When Sc2YN3 (Immm) (for T = 600 K) is calculated with r²SCAN, the lattice thermal conductivity κL of an individual 100 nm crystallite along the a axis is 4.9 W/(m·K), the grain-interior phonon thermal conductivity parallel to b at 100 nm grain size is 3.9 W/(m·K) and the single-grain lattice thermal conductivity κl (c axis, 100 nm grain) is 3.6 W/(m·K). When HgCu2GeTeS3 (Cm) is calculated with r2SCAN + SOC (remark: The undoped crystal's own electrons and holes change the coefficient by 10 μV/K or more up to 10¹⁸ per cm³ at 300 K, up to 10¹⁹ at 600 K and up to 10²⁰ at 900 K, and the second set's often at heavier doping and lower temperature too. Those values, of which some even have their sign reversed, hang on the gap, and on giving electrons and holes the same relaxation time. r2SCAN usually makes a gap too narrow. HSE06 gives these bands a gap of 0.80 eV), the equilibrium electron-hole pair density of the undoped crystal at room temperature is 1.2e+17 cm⁻³, the equilibrium electron-hole pair density of the undoped crystal at 600 K is 3.1e+18 cm⁻³ and the equilibrium electron-hole pair density of the undoped crystal at 900 K is 1.5e+19 cm⁻³.